Hf<sub>2</sub>SnSSe<sub>5</sub> [P3m1, No. 156] by rVV10 => volume per atom 25.8 Å³ per atom